First-principles data

Cu₉O₂₀P₄H₂ (P-1) / r2SCAN+U / 3d-projected electron count per Cu site in the occupied bands 9.2 / VBM-referenced center of mass of the occupied Cu 3d partial DOS -3.30 eV / 1s-projected electron count per H site in the occupied bands 0.3 / VBM-referenced center of mass of the occupied H 1s partial DOS -6.54 eV / 3p-projected electron count per P site in the occupied bands 1.0 / VBM-referenced center of mass of the occupied P 3p partial DOS -5.71 eV
PdCo₂Zr₂Hf₅ (P4/mbm) / r2SCAN / 4d-projected electron count per Pd site in the occupied bands 9.2 / band center ε_4d − EF of occupied Pd states -4.10 eV
Al₅PtSc₆ (Cmmm) / r2SCAN / 3d-projected electron count per Sc site in the occupied bands 1.9 / band center ε_3d − EF of occupied Sc states -2.23 eV / 5d-projected electron count per Pt site in the occupied bands 8.9 / band center ε_5d − EF of occupied Pt states -3.97 eV / 3p-projected electron count per Al site in the occupied bands 2.4 / band center ε_3p − EF of occupied Al states -2.88 eV
Rh₂PdTe₂ (Ibam) / r2SCAN / 4d-projected electron count per Pd site in the occupied bands 9.2 / band center ε_4d − EF of occupied Pd states -3.35 eV / 4d-projected electron count per Rh site in the occupied bands 8.4 / band center ε_4d − EF of occupied Rh states -2.32 eV / 5s-projected electron count per Te site in the occupied bands 1.7 / band center ε_5s − EF of occupied Te states -12.55 eV
Rh₆Y₃Si₅ (Pmmn) / r2SCAN / 4d-projected electron count per Y site in the occupied bands 2.1 / band center ε_4d − EF of occupied Y states -2.83 eV / 4d-projected electron count per Rh site in the occupied bands 8.4 / band center ε_4d − EF of occupied Rh states -3.18 eV / 3p-projected electron count per Si site in the occupied bands 2.8 / band center ε_3p − EF of occupied Si states -3.68 eV
La₄NS₃ (I4/mmm) / r2SCAN / 3p-projected electron count per S site in the occupied bands 4.5 / band center ε_3p − EF of occupied S states -4.64 eV
Ga₃Co₄Ti₂ (P-3m1) / r2SCAN / 3d-projected electron count per Ti site in the occupied bands 3.0 / band center ε_3d − EF of occupied Ti states -2.47 eV / 3d-projected electron count per Co site in the occupied bands 7.8 / band center ε_3d − EF of occupied Co states -2.56 eV / 4s-projected electron count per Ga site in the occupied bands 1.1 / band center ε_4s − EF of occupied Ga states -7.86 eV
Tl₃AtF₂ (P2₁/m) / r2SCAN+rVV10 / 2p-projected electron count per F site in the occupied bands 5.6 / VBM-referenced center of mass of the occupied F 2p partial DOS -3.84 eV
Ag₄NaF₇ (P1) / r2SCAN / 4d-projected electron count per Ag site in the occupied bands 9.6 / VBM-referenced center of mass of the occupied Ag 4d partial DOS -1.81 eV / 2p-projected electron count per F site in the occupied bands 5.7 / VBM-referenced center of mass of the occupied F 2p partial DOS -3.68 eV
PdRu₂La₆ (C2/m) / r2SCAN / 4d-projected electron count per Pd site in the occupied bands 9.2 / band center ε_4d − EF of occupied Pd states -3.73 eV
C₃H₁₀Cd₂N₂Se₂ (Cmc2₁) / r2SCAN+rVV10 / 2p-projected electron count per C site in the occupied bands 2.9 / VBM-referenced center of mass of the occupied C 2p partial DOS -5.74 eV / 4p-projected electron count per Se site in the occupied bands 5.2 / VBM-referenced center of mass of the occupied Se 4p partial DOS -1.18 eV
C26H30Cu2N4O10 (P-1) / r2SCAN+rVV10 / 2p-projected electron count per N site in the occupied bands 3.6 / VBM-referenced center of mass of the occupied N 2p partial DOS -5.17 eV / 1s-projected electron count per H site in the occupied bands 0.7 / VBM-referenced center of mass of the occupied H 1s partial DOS -5.63 eV / 3d-projected electron count per Cu site in the occupied bands 9.2 / VBM-referenced center of mass of the occupied Cu 3d partial DOS -2.19 eV
W₂Bi₃SbO₁₂ (P1) / r2SCAN / 5s-projected electron count per Sb site in the occupied bands 1.6 / VBM-referenced center of mass of the occupied Sb 5s partial DOS -5.72 eV / 5p-projected electron count per Sb site in the occupied bands 1.4 / VBM-referenced center of mass of the occupied Sb 5p partial DOS -3.54 eV / 2p-projected electron count per O site in the occupied bands 4.9 / VBM-referenced center of mass of the occupied O 2p partial DOS -3.19 eV
InZn₃Ag₁₂ (P4/mmm) / r2SCAN / 4d-projected electron count per Ag site in the occupied bands 9.9 / band center ε_4d − EF of occupied Ag states -5.09 eV / 3d-projected electron count per Zn site in the occupied bands 10 / band center ε_3d − EF of occupied Zn states -7.72 eV / 5s-projected electron count per In site in the occupied bands 1.4 / band center ε_5s − EF of occupied In states -5.98 eV
ZrAg₂F₆ (C2/c) / r2SCAN / 4d-projected electron count per Ag site in the occupied bands 10 / VBM-referenced center of mass of the occupied Ag 4d partial DOS -0.69 eV / 4d-projected electron count per Zr site in the occupied bands 1.5 / VBM-referenced center of mass of the occupied Zr 4d partial DOS -5.36 eV / 2p-projected electron count per F site in the occupied bands 5.6 / VBM-referenced center of mass of the occupied F 2p partial DOS -4.06 eV
Sr2Pt4BiAs3 (P-4m2) / r2SCAN / 4s-projected electron count per As site in the occupied bands 1.7 / band center ε_4s − EF of occupied As states -11.59 eV / 4p-projected electron count per As site in the occupied bands 3.7 / band center ε_4p − EF of occupied As states -4.16 eV
Ta₂CaO₆ (C2/m) / r2SCAN / 5d-projected electron count per Ta site in the occupied bands 2.4 / VBM-referenced center of mass of the occupied Ta 5d partial DOS -3.22 eV / 2p-projected electron count per O site in the occupied bands 4.9 / VBM-referenced center of mass of the occupied O 2p partial DOS -1.94 eV
Au₂RhY (I4/mmm) / r2SCAN / 4d-projected electron count per Y site in the occupied bands 2.2 / band center ε_4d − EF of occupied Y states -2.84 eV / 4d-projected electron count per Rh site in the occupied bands 8.6 / band center ε_4d − EF of occupied Rh states -1.56 eV / 5d-projected electron count per Au site in the occupied bands 9.6 / band center ε_5d − EF of occupied Au states -4.56 eV
CdHfP₂O₈ (C2/m) / r2SCAN / 4d-projected electron count per Cd site in the occupied bands 9.9 / VBM-referenced center of mass of the occupied Cd 4d partial DOS -6.31 eV / 5d-projected electron count per Hf site in the occupied bands 1.7 / VBM-referenced center of mass of the occupied Hf 5d partial DOS -4.42 eV / 3p-projected electron count per P site in the occupied bands 1.0 / VBM-referenced center of mass of the occupied P 3p partial DOS -5.23 eV
Fe₃Na₂Cl₈ (R-3) / r2SCAN+U / 3d-projected electron count per Fe site in the occupied bands 6.2 / VBM-referenced center of mass of the occupied Fe 3d partial DOS -3.38 eV / 3p-projected electron count per Cl site in the occupied bands 5.7 / VBM-referenced center of mass of the occupied Cl 3p partial DOS -2.52 eV
AuCs₂I₆Br (I4/mmm) / r2SCAN+rVV10 / 4p-projected electron count per Br site in the occupied bands 5.1 / VBM-referenced center of mass of the occupied Br 4p partial DOS -2.86 eV
C₁₇H₂₀ClN (P2₁) / r2SCAN+rVV10 / 2p-projected electron count per C site in the occupied bands 2.9 / VBM-referenced center of mass of the occupied C 2p partial DOS -4.78 eV / 1s-projected electron count per H site in the occupied bands 0.7 / VBM-referenced center of mass of the occupied H 1s partial DOS -5.47 eV / 2p-projected electron count per N site in the occupied bands 3.3 / VBM-referenced center of mass of the occupied N 2p partial DOS -3.46 eV
Ce5Ru19P12 (P-62m) / r2SCAN / 3p-projected electron count per P site in the occupied bands 3.3 / band center ε_3p − EF of occupied P states -5.01 eV
Pd₂RhCa₄ (R-3m) / r2SCAN / 4d-projected electron count per Rh site in the occupied bands 9.0 / band center ε_4d − EF of occupied Rh states -1.46 eV / 4d-projected electron count per Pd site in the occupied bands 9.7 / band center ε_4d − EF of occupied Pd states -2.83 eV